Calculated properties

We ran r²SCAN on ScNi₂Pt₂Zn [Imm2] and found that its volume is 14.6 Å³ per atom.